Computed values

Within r2SCAN+SOC, ZrCaP₂ (112̄0) (space group #160) (slab thickness = 5.7 Å) is found to have a computed E_g (direct) of 0.242 eV.